MoTaW (Cmmm); PBE; density of states within about 0.2 eV of the Fermi level 0.470 states/eV per atom
orthorhombic PtSi (Pnma), (001) surface, 11.8 Å film; PBEsol; density of states within about 0.2 eV of the Fermi level 0.311 states/eV per atom